Crystal	Theory	Remark	Reaction energy at infinite separation of the adsorbed species [eV]
elementary step CCO* + * → CO* + C* on Ru(10-15)	RPBE//rev-vdW-DF2	not checked against measurements	-0.33
reaction Mo((CH3)3CN)2(N(CH3)2)2* → Mo((CH3)3CN)2(CH3NCH2)(N(CH3)2)* + H* on Mo(321)	optB88-vdW//rev-vdW-DF2	this method puts whole depositions too far uphill	-1.33